{"compound": "YNiCu", "space_group": "Pmma", "method": "r2SCAN", "V/N [Å^3/atom]": 17.7}
{"compound": "Ti7WCo16Ge8", "space_group": "Fm-3m", "method": "r2SCAN", "theoretical density [g cm⁻³]": 8.62, "energy relative to competing phases [meV/atom]": 18, "E_coh per atom [eV/atom]": 5.04, "Fermi-level density of states [per eV per atom]": 0.15}